Calculated properties

Compound & Symmetry & Theory & Result \\
\hline
β-Zr$_2$N$_2$S & - & r²SCAN & field gradient Vzz (Zr) 4.31 ×10²¹ V/m²; field gradient's asymmetry (Zr) 0.00; quadrupole coupling size (Zr) 18.4 MHz; highest NQR line (Zr) 5.51 MHz; field gradient Vzz (N) -0.51 ×10²¹ V/m²; field gradient's asymmetry (N) 0.00 \\
AlAgBrCl$_3$ & P1 & r2SCAN+rVV10 & field gradient Vzz (Ag) -2.18 ×10²¹ V/m²; field gradient's asymmetry (Ag) 0.35; field gradient Vzz (Al) 0.47 ×10²¹ V/m²; field gradient's asymmetry (Al) 0.71; quadrupole coupling size (Al) 1.65 MHz; highest NQR line (Al) 0.459 MHz \\
SrRhGeN & P4/nmm & r²SCAN & field gradient Vzz (Ge) -10.5 ×10²¹ V/m²; field gradient's asymmetry (Ge) 0.00; quadrupole coupling size (Ge) 49.7 MHz; highest NQR line (Ge) 8.28 MHz; field gradient Vzz (N) 2.59 ×10²¹ V/m²; field gradient's asymmetry (N) 0.00 \\
PaIn$_2$Br$_4$Cl$_2$ & C2/m & r2SCAN+rVV10 & field gradient Vzz (In) -1.46 ×10²¹ V/m²; field gradient's asymmetry (In) 0.22; quadrupole coupling size (In) 27.3 MHz; highest NQR line (In) 4.53 MHz; field gradient Vzz (Br) -5.46 ×10²¹ V/m²; field gradient's asymmetry (Br) 0.38 \\
Tl$_2$Cs$_2$Sb & C2/c & r2SCAN+rVV10 & field gradient Vzz (Cs) -2.62 ×10²¹ V/m²; field gradient's asymmetry (Cs) 0.88; quadrupole coupling size (Cs) 0.217 MHz; highest NQR line (Cs) 0.043 MHz; field gradient Vzz (Tl) 13.9 ×10²¹ V/m²; field gradient's asymmetry (Tl) 0.60 \\
Ba2Ir3PtSb4 & P-4m2 & r²SCAN & field gradient Vzz (Ba) 1.27 ×10²¹ V/m²; field gradient's asymmetry (Ba) 0.69; quadrupole coupling size (Ba) 7.24 MHz; highest NQR line (Ba) 3.89 MHz \\
AuPd$_2$Hf & P4/mmm & r²SCAN & field gradient Vzz (Hf) 10.8 ×10²¹ V/m²; field gradient's asymmetry (Hf) 0.00; quadrupole coupling size (Hf) 879 MHz; highest NQR line (Hf) 188 MHz; field gradient Vzz (Pd) -6.43 ×10²¹ V/m²; field gradient's asymmetry (Pd) 0.00 \\
Nb$_5$S$_4$ & I4/m & r²SCAN & field gradient Vzz (S) 1.92 ×10²¹ V/m²; field gradient's asymmetry (S) 0.70; quadrupole coupling size (S) 3.23 MHz; highest NQR line (S) 1.74 MHz \\
Pt$_5$CaSb$_2$ & Immm & r²SCAN & field gradient Vzz (Ca) 2.49 ×10²¹ V/m²; field gradient's asymmetry (Ca) 0.24; quadrupole coupling size (Ca) 2.46 MHz; highest NQR line (Ca) 0.523 MHz; field gradient Vzz (Sb) 17.1 ×10²¹ V/m²; field gradient's asymmetry (Sb) 0.21 \\
AlInHfSc & P4mm & r²SCAN & field gradient Vzz (Sc) 0.35 ×10²¹ V/m²; field gradient's asymmetry (Sc) 0.00; quadrupole coupling size (Sc) 1.88 MHz; highest NQR line (Sc) 0.404 MHz; field gradient Vzz (Hf) 11.2 ×10²¹ V/m²; field gradient's asymmetry (Hf) 0.00 \\
Sn$_3$In$_2$Ba$_3$ & Cmcm & r²SCAN & field gradient Vzz (In) 2.71 ×10²¹ V/m²; field gradient's asymmetry (In) 0.75; quadrupole coupling size (In) 50.6 MHz; highest NQR line (In) 8.03 MHz \\
C16H14N2O4Zn & P-1 & r2SCAN+rVV10 & field gradient Vzz (Zn) 1.89 ×10²¹ V/m²; field gradient's asymmetry (Zn) 0.32; quadrupole coupling size (Zn) 5.57 MHz; highest NQR line (Zn) 1.64 MHz \\